Task: estimate the r2SCAN+rVV10 result for LiSrInAs2 in C2/m.
Answer: occupation n_5s per In atom 1.1, indium 5s band centre (filled states only, valence band top at zero) -6.20 eV, occupation n_5p per In atom 1.8, occupation n_4s per As atom 1.6, arsenic 4s band centre (filled states only, valence band top at zero) -10.30 eV and occupation n_4p per As atom 4.4

Q: What does r2SCAN+rVV10 give for UNa2Rb3S6 in No. 12?
A: The occupation n_4p per Rb atom is 6.0, the centre of gravity of the occupied Rb 4p states with respect to the Fermi energy is -10.18 eV, the occupation n_6d per U atom is 2.9, the occupation n_5f per U atom is 2.8, the centre of gravity of the occupied U 5f states with respect to the Fermi energy is -0.91 eV and the occupation n_3p per S atom is 4.7.

Q: What does DFT (r2SCAN) give for NiCoYSi2 in No. 119?
A: The occupation n_4d per Y atom is 2.3, the centre of gravity of the occupied Y 4d states with respect to the Fermi energy is -2.87 eV, the occupation n_3d per Co atom is 7.9, the centre of gravity of the occupied Co 3d states with respect to the Fermi energy is -2.17 eV, the occupation n_3d per Ni atom is 8.9 and the centre of gravity of the occupied Ni 3d states with respect to the Fermi energy is -2.53 eV.

Q: What does r2SCAN+rVV10 give for NiTeSe in Cm?
A: The occupation n_4p per Se atom is 4.4 and the centre of gravity of the occupied Se 4p states with respect to the Fermi energy is -3.56 eV.